Zr2TiO6 (P42/mnm), (100) surface, 4.8 Å film | r2SCAN+D3(BJ)-ATM | theoretical smallest direct gap 4.236 eV
monoclinic potassium lithium rhodium oxide (K2Li2RhO4) (No. 12) | HSE (remark: doubtful) | theoretical largest energy gap near the Fermi level 1.163 eV
orthorhombic intermetallic Co2Cu5 (No. 71) | r²SCAN | mean atomic volume 11.4 Å3/atom
tetragonal intermetallic Hf2MnRh (No. 123) | OFR2 | DOS within ~0.4 eV of E_F 0.415 states/eV per atom
trigonal intermetallic Sr3Bi2(11-20) (No. 164), 8.4-Å-thick slab | HSEsol | theoretical smallest direct gap 0.529 eV
tetragonal lithium silver aluminum selenide (LiAgAl2Se4) (No. 121), neutral aluminum-site vacancy (VAl), supercell size: 40 atoms, reference: pure elements | SevenNet-l3i5 (machine-learned potential) | ΔE_f 3.79 eV
orthorhombic AlB2PAs2 (No. 44) | GW (G₀W₀@PBEsol) | theoretical E_g 1.17 eV
orthorhombic intermetallic MnAu5Cu6 (No. 71) | HSE | theoretical E_g 0.00 eV
2H-TaS2 (No. 194), oxygen on the sulfur site (OS), 1/16 substitution | optB86b-vdW (remark: doubtful: it includes the strain energy of another functional's geometry) | ΔE_sub -1.73 eV
tetragonal vanadium tungsten germanide (VWGe4) (No. 123) | r2SCAN+rVV10 | DOS within ~0.2 eV of E_F 0.354 states/eV per atom
cubic copper indium oxide (Cu6InO8) (No. 225), carbon on the oxygen site (CO), 12.5% C doping | LDA | DOS within ~0.4 eV of E_F 0.396 states/eV per atom
rhombohedral gold indium antimonide (Au4In2Sb) (No. 166), (11-20) surface plane, 5.4-Å-thick slab | GGA-PBEsol (remark: doubtful) | DOS within ~0.2 eV of E_F 0.376 states/eV per atom
monoclinic intermetallic MnFe4PtNi2 (No. 8) | LDA | DOS within ~0.2 eV of E_F 1.075 states/eV per atom | spin polarisation of the electronic states near the Fermi level -37.52 % | maximum site-projected spin moment 2.815 μB
monoclinic hafnium telluride (HfTe5) (No. 8), 2D sheet, 3L | LDA (remark: doubtful) | vacuum work function 4.68 eV
NiNbO4 (I41md), neutral Nb vacancy, 36-atom cell, from the pure elements | HSE (remark: doubtful: it includes the strain energy of another functional's geometry) | ΔE_f 16.98 eV
monoclinic W4S4TeSe3 (No. 8) | r2SCAN+D3(BJ) | average nearest-neighbor distance around Se (CN = 3) 2.518 Å | average nearest-neighbor distance around Te (CN = 3) 2.696 Å
LaIrAs2 (R-3m), neutral Ir vacancy, 32-atom cell | r²SCAN | mean outward displacement of first-shell atoms from the defect site 0.052 Å | displacement d_max of the most displaced host atom 0.182 Å
intermetallic Zr3NbPd2, (110)-cut slab, ~10 Å thick ({110} of the parent cubic lattice), outermost Pd replaced by Pt | r²SCAN | vacuum work function 3.91 eV
triclinic strontium magnesium antimonide (Sr2Mg2Sb3) (No. 2), neutral antimony-site vacancy (VSb) (3-fold site), calculated in a cell of 28 atoms | MS0 | net μ_spin per cell 1 μB | maximum site-projected spin moment 0.114 μB
monoclinic Ga3In2P4As(010) (No. 8), 4.0-Å-thick slab | HISS+SOC | ionization potential 6.12 eV
La3Co2Sn7 (P2/m), neutral Sn vacancy (site 1 of 4), 24-atom cell | LDA | DOS within ~0.4 eV of E_F 0.664 states/eV per atom
monoclinic sodium bismuth niobium oxide (NaBi2NbO6) (No. 14) | r²SCAN | E_f -1.98 eV/atom
cubic intermetallic Zr3Sn (No. 221) | LDA | DOS within ~0.4 eV of E_F 1.248 states/eV per atom
TiRu3P2 (Pmc21), (010) surface, 13.6 Å film | LDA | vacuum work function 3.90 eV